At the vdW-DF2 level, trimethyl(pyrrolidino)silane adsorbed on TiN(111), with a full layer of O in the places of the next N (coverage 1.08 per nm², intact) (remark: an idealized termination; a bond of the surface opens) shows a shortest N_ads–Ti_surf bond distance of 2.15 Å.